Simulation summary

With RPBE//r²SCAN+rVV10, we obtain for the reaction Hf* + 4 F* + 2 Si(CH3)3(OCH3)(g) → Hf vacancy + HfF2(OCH3)2(g) + 2 SiF(CH3)3(g) at a top Hf atom (originally bonded to 6 F) on HfF₄ (1̄11) (periodic surface cell, 1.78 nm² in area) (remark: r2SCAN+rVV10 missed its lab check on which materials etch) an overall reaction energy per removed atom of 0.84 eV. With BEEF-vdW on rev-vdW-DF2 geometries, we obtain for an ordered monolayer of the sulfonic acid C6H6O3S (R-SO3H → RSO3* + ½ H2, R = phenyl) on bare NiAl(110) (4.33 molecules per nm², 2 per cell) (remark: not checked against measurements) a per-molecule reaction energy ΔEr (from the uncoated surface and gaseous reactant, ΔEr < 0 favorable) of -1.45 eV and a work function of the bare surface of 4.89 eV. With r²SCAN, we obtain for vacancy-mediated migration of osmium in NiSi₂ (nickel disilicide) (#225) (Ni-site substitutional–vacancy pair, vacancy also on the Ni site) (remark: not checked against measurements) an impurity–vacancy binding energy (positive if attractive) of 0.03 eV. Calculations on an O atom (in CO; bonded to C) of the adsorbed product of the step Ni(CO)4 → Ni(CO)3* + CO* on bare Cu(111) (coverage 1.14 per nm²) with PBEsol ΔSCF on r²SCAN+rVV10 geometries (remark: its lab check passed, but had no case like this; the product may have lower forms) yield an O 1s binding energy (referenced to the Fermi level, calibrated to one measured line) of 531.40 eV. Calculations on the reaction O-H* + O-GaMe2* → (O)2GaMe* + CH4 (later ligand exchange; following O-H* + GaMe3 → O-GaMe2* + CH4; the grafted Ga is bonded to two O of the surface) on hydroxylated monoclinic HfO₂ (001) with a bridging OH density of 7.6 nm⁻² (simulation box cross-sectional area: 1.06 nm2) with r²SCAN+rVV10 (remark: this method missed its lab check on barriers; may be largely strain) yield an energy barrier of 1.58 eV and an activation barrier for the reverse reaction, starting from the adsorbed products of 1.45 eV. Calculations on the recoil ejection of AlCl from the surface of initially clean Al(111) surface with Cl at a coverage of 14.5 × 10¹⁴ cm⁻² (kick along the outward normal to the group fragment of 1 Al and 1 Cl as a whole with ligands that it shared with its neighbours, which has 8 Al-Al and 1 Cl-Al bonds to the surface and whose Al lies 5.68 Å below the highest atom, 0.83 nm² cell at 0 K, one trajectory after a recoil of 11.31 eV, the departing fragment being the kicked atoms with any ligands that hung on them, less any that have broken away) with r²SCAN molecular dynamics yield a F_restore on the departing fragment, t = 377.68 fs of 1.37 eV/Å, a F_restore on the departing fragment, t = 420.14 fs of -0.05 eV/Å and a F_restore on the departing fragment, t = 470.41 fs of -0.64 eV/Å. Calculations on acetic acid adsorbed on fluorinated monoclinic ZrO2(001), with 7.5 bridging F per nm² (molecular adsorbate, areal density 0.93 nm⁻²) with r²SCAN+rVV10 (remark: not checked against measurements) yield an E_ads (negative for stable adsorption) of -1.58 eV. Calculations on 4H-SiC (P63mc) with Mg on 1.56% of the Si sites (7.6×10²⁰ cm⁻³) (periodic array of neutral dopants, site beside 4 C (quasi-cubic), at the undoped r2SCAN lattice, site symmetry 3m, no spin-orbit coupling) with LAK on r²SCAN geometries (remark: not checked against measurements; another form is close in energy, and other methods may prefer it) yield a magnetic moment per impurity atom of 2 μ_B, an on-site magnetic moment of magnesium of 0.05 μ_B and a spin magnetic moment on the atoms coordinating Mg of 0.68 μ_B. Calculations on the etch step H(g) → H (on the site's own C), with the surface's Si-C (the named bond) parted, which frees CH4 (the first reaction of H• near the C-Si back bond of (*Si)CH3; once the site has reacted with 2 H2) on 4H-SiC(000-1), with one H on each top C atom (0.98 nm² cell) with HSE06-D3(BJ)//r²SCAN+rVV10 (remark: this method missed its lab check on barriers; another bond may react more easily; on the hexagonally stacked one of this polytype's two terraces; semilocal DFT tends to lower or remove radicals' barriers) yield an activation barrier relative to the adsorbed reactants of 0.34 eV, a transition state energy ETS referenced to the free reactants of 0.30 eV, an activation energy of the reverse reaction of 3.00 eV and an effective barrier (largest energy rise from an earlier to a later state along the pathway) of 0.34 eV. Calculations on an F atom (bonded to Ta, and to Al of the surface) of intact adsorbed TaF5 on clean RuAl(110) (adsorbed at an areal density of 1.00/nm²) with RPBE ΔSCF on r²SCAN+rVV10 geometries (remark: not checked against measurements) yield a ΔEB(F 1s) + Φ(adsorbate-free surface), relative to the average over 5 F bonded to Ta in gaseous TaF₅ of -3.66 eV. With HSE06 ΔSCF on r²SCAN+rVV10 geometries, we obtain for a Cl atom (bonded to Ti; one of 4 alike) of intact adsorbed TiCl4 on AlN(101̄0) with one OH on each surface Al atom and one H on each surface N atom (adsorbed at an areal density of 1.08/nm²) (remark: not checked against measurements; the surface is metastable, as it has a lower form) a Cl 2p3/2 binding energy shift relative to Cl bonded to Ti in gas-phase TiCl₄ of -3.03 eV. With r²SCAN, we obtain for an O atom (bonded to 4 Zn; 2.85 Å from the defect) at an O vacancy holding two H (charge +2; as one H on metal and a hydroxyl; the missing O was bonded to 2 In and 2 Zn; nearest metals Zn at 1.9 Å, Zn at 1.9 Å, In at 2.6 Å, In at 2.9 Å and Zn at 3.3 Å) in amorphous indium-zinc oxide (1:5 In:Zn) (remark: not checked against measurements; a learned potential made the glass; without the cell's charged background, about 0.2 eV higher per unit of positive charge; with the core hole its sign may differ) an O 1s XPS binding energy shift (initial-state approximation) referenced to the mean of all O sites in the defect-free film of 0.16 eV and an O 1s binding energy shift without final-state effects, relative to the same atom in the absence of the defect of -0.04 eV. With DD-PBE0 on r²SCAN+rVV10 geometries, we obtain for the 8-formula-unit KTaO₃ perovskite supercell with 4 Na substituted for K (one quasi-random cell, stress-free, space group Pmm2) (remark: not checked against measurements; functionals give different space groups) a calculated E_gap of 3.92 eV. With B3LYP-D4/C-PCM, we obtain for the second transition state in the aqueous cleavage of the Si-O bond of Si(CH2CH2CF3)(OH)2-OSiH3 (a cluster model of a low-k film or a silane's monolayer) by OH⁻ (3 further explicit waters, etchant at 1 mol/L, associative path; at this point: Si-O breaks) a Si-O bond distance (bond to the leaving group) of 2.261 Å and a modulus of the imaginary frequency ωi of 168 cm-1. Calculations on Ag on Y's site in YAG (Y3Al5O12) (Ia-3d) with HSE06 (remark: less sure for a partly filled d or f shell; a charge may not be stable; the host's gap may be too narrow) yield a transition level ε(+1/0) measured from the VBM of 0.63 eV and a transition level ε(+1/0) measured down from the CBM of 5.66 eV. Calculations on an O atom (bonded to 4 In; 3.33 Å from the defect) at an O vacancy holding two H (charge +2; as one H on metal and a hydroxyl; the missing O was bonded to 1 In and 2 Ga; nearest metals Ga at 2.0 Å, Ga at 2.1 Å, In at 2.4 Å, In at 3.0 Å and Ga at 3.7 Å) in amorphous indium-gallium oxide (2:1 In:Ga) with r²SCAN (remark: not checked against measurements; a learned potential made the glass; without the cell's charged background, about 0.2 eV higher per unit of positive charge; with the core hole its sign may differ) yield an O 1s XPS binding energy shift (initial-state approximation) referenced to the mean of all O sites in the defect-free film of 0.38 eV and an O 1s binding energy shift without final-state effects, relative to the same atom in the absence of the defect of 0.01 eV. With r²SCAN+rVV10, we obtain for the band of the rock of CH3 bonded to Si (mixed with the antisymmetric Si-C stretch of CH3 bonded to Si; motion of the slab's own bonds; the 3rd highest in wavenumber of 3 such; 2 modes per cell) at the reacting site before the step O-SiMe3* + ZrCp(NMe2)3 → O-Zr(C5H5)(NMe2)2* + SiMe3(NMe2) (earlier: SiMe3(NMe2) binds at O-H and loses NMe2 as HNMe2) on SiO₂(101) (α-cristobalite, 4.9 single silanols/nm²) (computational cell 1.6 nm² in area) (remark: such values missed their lab check in r2SCAN+rVV10; less sure, as it couples to atoms that were held) a harmonic vibrational frequency of the band's lowest mode of 665 cm-1 and a maximum harmonic wavenumber among the band's modes of 694 cm-1. Calculations on a Ga atom (with a share of the trapped electrons; neighbours O at 1.83, 1.88 and 1.95 Å; nearest metal In at 2.63 Å; 2.48 Å from the defect) at an O vacancy (charge 0; the missing O was bonded to 1 In, 1 Ga and 1 Zn; nearest metals Zn at 2.1 Å, In at 2.3 Å, Ga at 2.5 Å, Ga at 2.6 Å and Zn at 3.2 Å) in amorphous multicomponent oxide with In, Ga and Zn cations in a mole ratio of 3:2:1 with LAK on r²SCAN geometries (remark: such values missed their lab check; a learned potential made the glass; the sign means little, as η is near 1) yield a ⁷¹Ga NMR quadrupolar coupling parameter C_Q of 14.7 MHz and an electric field gradient asymmetry parameter of 0.94. With HISS + one-dimensional multiphonon theory with HSE06 coupling, we obtain for F on O's site next to Li on Zn's site in InGaZnO4 (P2/m) (with its cations ordered, on the O site with 3 In + 1 Zn neighbours at a mean 2.12 Å, net spin 1 μB at charge +1 and 0 μB at charge 0, in a metastable form at charge +1) (remark: from an extrapolated curve; such values missed their lab check badly, and real capture can be far faster) a hole trapping cross-section at room temperature, direct multiphonon mechanism, trap charge 0 before capture of 2.6e-15 cm². With ωB97M-V//r²SCAN+rVV10, we obtain for the ligand transfer F* + BF2Cl → Cl* + BF3, which hands Cl to a top Zn atom (originally bonded to 4 F and 1 O) on fluorinated ZnO(101̄0) in the wurtzite structure, 11.9×10¹⁴ F/cm² (periodic surface cell, 1.34 nm² in area) (remark: not checked against measurements; the surface is metastable, as it has a lower form) an E_ads before reaction (negative = bound) of -1.01 eV, a reaction energy ΔE = E(separated products) − E(separated reactants) of -1.17 eV, a reaction energy from the separated reactants to the adsorbed products, before desorption of -2.03 eV and an E_des of the gaseous product of 0.86 eV. Calculations on P on Zn's site in MgZnSe2 (P-4m2) (an ordered alloy) with HSE06 yield a nearest-neighbour distance dNN of P (neighbour: Se), charge 0 of 2.37 Å, a displacement of P from the lattice site in charge state 0 of 1.11 Å, a nearest-neighbour distance dNN of P (neighbour: Se), charge -1 of 2.43 Å, a displacement of P from the lattice site in charge state -1 of 0.93 Å, a nearest-neighbour distance dNN of P (neighbour: Se), charge -2 of 2.44 Å and a displacement of P from the lattice site in charge state -2 of 1.63 Å. With r²SCAN with semicore states, we obtain for a Ga atom (bonded to 5 O at 1.84 to 1.99 Å) in amorphous In-Ga-Zn oxide (In:Ga:Zn = 5:1:3) (defect-free, quenched sample 5) (remark: such values missed their lab check; a learned potential made the glass; the sign means little, as η is near 1) a ⁷¹Ga NMR quadrupolar coupling parameter C_Q of -11.7 MHz. With PBEsol ΔSCF on r²SCAN+rVV10 geometries, we obtain for a C atom (bonded to H and 2 O) of intact adsorbed HCOOH on bare InP(110) (coverage 0.68 per nm²) (remark: its lab check passed, but had no case like this; less sure, as electrons probably drifted into a level that the hole pulls down) a C 1s binding energy (referenced to the vacuum level of the adsorbate-free surface, calibrated to one measured line) of 293.24 eV. Calculations on the elementary step *Al(N(CH₃)₂)F → *Al(N(CH₃)₂) + *F on the Al termination of Ni₂Al₃(101̄1) with harmonic transition-state theory on r²SCAN+rVV10//rev-vdW-DF2 (remark: the same calculation in rev-vdW-DF2 missed its lab check on barriers) yield a log10(kf/s⁻¹) at 200 °C of 3.5, a log10(kf/s⁻¹) at 300 °C of 5.1, a log10(kf/s⁻¹) at 400 °C of 6.1 and a log10(k_rev/s⁻¹) at 300 °C, per site at unit coverages of 6.1. Calculations on vacancy-mediated migration of chromium in NbN (niobium nitride) (#187) (Nb-site substitutional–vacancy pair, vacancy also on the Nb site) with optB86b-vdW on r²SCAN geometries (remark: the same calculation in r2SCAN missed its lab check) yield an Ea for diffusion at constant cv of 2.87 eV. Calculations on a pair made of aluminum-site germanium and aluminum-site yttrium in α-aluminum oxide (#167) (charge 0, spin 1/2, about C3 symmetry, nucleus: Ge with 6 O at 1.98 to 2.12 Å, part of the defect and with the most spin) with r²SCAN on HSE06 geometries (remark: this charge is never the stable one; the isotropic part lacks core polarization) yield a ⁷³Ge Fermi contact hyperfine interaction of -1607 MHz and an anisotropic ⁷³Ge hyperfine coupling constant b (A∥ = a + 2b) of -0.54 MHz. Calculations on the reaction RhCl(CO)2* → Rh(CO)2* + Cl* on Si-terminated MnP-type RhSi(011) (axes b < a < c) precovered with 3.8 N(CH3)2 per nm² (slab area 1.58 × 10⁻¹⁴ cm² per cell) with RPBE//rev-vdW-DF2 (remark: the saddle has no imaginary mode on a rigid slab) yield an activation barrier relative to the adsorbed reactant of 0.19 eV, a TS energy vs. gas-phase reactant of -0.66 eV and a coverage-induced shift of the transition-state energy from its clean-surface value, both relative to the gas phase of 1.28 eV. Calculations on Tc on C's site in C (Fd-3m) (charge +1, spin 1, about Td symmetry, nucleus: C with 4 C at 1.54 to 1.56 Å, 2.96 Å from the atom with the most spin, mean of 12 alike) with HSE06 yield an isotropic ¹³C hyperfine coupling constant of -0.86 MHz, a dipolar ¹³C hyperfine coupling constant T (A∥ = a_iso + 2T) of 0.70 MHz, a Voronoi spin population of the atom of 0.000 electrons and a spin-up minus spin-down p occupation in the atom's PAW sphere of -0.001 electrons. With PW6B95-D3(BJ)//ωB97X-D3(BJ), we obtain for the gas-phase ligand exchange Ru(CH₂CHCH₂)₂(cod) + BH₃ → RuH(CH₂CHCH₂)(cod) + BH₂CH₂CHCH₂ (cod: 1,5-cyclooctadiene) (remark: not checked against measurements) a reaction enthalpy ΔHr (298 K) of 49.7 kJ mol⁻¹. Calculations on titanium-site vanadium in rutile titanium dioxide (#136) (net magnetization 1 μB (q = 0), 2 μB (q = -1)) with DD-r²SCAN (remark: depends on the cell's size; the host also self-traps holes; such barriers missed their lab check, and real ones can be far lower) yield a classical thermal barrier for hole capture from the 1D configuration-coordinate model, starting charge state -1 of 0.77 eV and a Marcus-theory energy barrier to hole capture, initial charge -1 of 0.30 eV. With r²SCAN on r²SCAN+rVV10 geometries, we obtain for a Si atom (in C8H21N2Si; bonded to H and 2 N, and to N of the surface) of reacted SiH2(NEt2)2 (split into C8H21N2Si (on N and Si) and H (on Si)) on bare (0001)-oriented β-Si₃N₄ surface (adsorbed at an areal density of 0.67/nm²) (remark: the surface is metastable, as it has a lower form; other products may be lower) a Bader charge on Si in the ground state of 2.94 e, a Q_Bader of Si (final state, incl. core-hole charge) of 2.64 e and an extra electrons in the adsorbate's Bader volumes with the core hole relative to the ground state (overestimate of charge transfer) of 0.40. With LAK on r²SCAN geometries, we obtain for an In atom (bonded to 5 O; 3.82 Å from the defect) at an O vacancy (charge +2; the missing O was bonded to 1 In and 2 Zn; nearest metals Zn at 2.0 Å, Zn at 2.1 Å, In at 2.3 Å, Zn at 3.2 Å and In at 3.6 Å) in amorphous indium-zinc oxide (5:1 In:Zn) (remark: such values missed their lab check, which had only other elements; a learned potential made the glass) a QCC C_Q for In-115 of -174 MHz.